Computed values

| Formula | Symmetry | Case | Theory | Result |
|---|---|---|---|---|
| gallium arsenide (GaAs) | F-43m, no. 216 | ordered Si-for-Ga substitution (1 per 8 Ga sites), neutral Ga7SiAs8 supercell, space group F-43m, (111)[11-2] shear, all other stress components relaxed | r2SCAN | volume strain εV under 1.4% applied shear strain 0.0 %; volume strain εV under 3.5% applied shear strain -0.1 %; volume strain εV under 7% applied shear strain -0.4 %; volume strain εV under 10.5% applied shear strain -0.8 %; volume strain εV under 14% applied shear strain -1.3 %; volume strain εV under 17.5% applied shear strain -1.7 % |
| gallium antimonide (GaSb) | F-43m, no. 216 | under uniaxial compression along [100], all other stress components relaxed | r2SCAN | relative volume change at 12% compressive strain -4.0 %; relative volume change at 14% compressive strain -4.5 %; relative volume change at 16% compressive strain -5.1 %; relative volume change at 18% compressive strain -5.6 %; relative volume change at 20% compressive strain -6.2 % |